Simulation summary

At the DFT (LDA) level, a (11-20)-oriented surface of SnGe2SeTe2 in P3m1, no. 156 (8.5 Å film) shows an electron affinity of 4.26 eV.
According to DFT-PBEsol, a (100)-oriented surface of D023 zirconium trialuminide in I4/mmm, no. 139 (6.0 Å film) has a density of states within about 0.2 eV of the Fermi level of 0.673 states/eV per atom.
According to revPBE+D3(BJ), barium monosilicide (BaSi) in Cmcm, no. 63 (remark: doubtful) has a mean Fermi velocity of 2.750 10⁵ m/s.
According to DFT-PBEsol, PdNiGe in Pmn21, no. 31 (remark: without LO-TO splitting) has a top optical phonon of 260 cm⁻¹.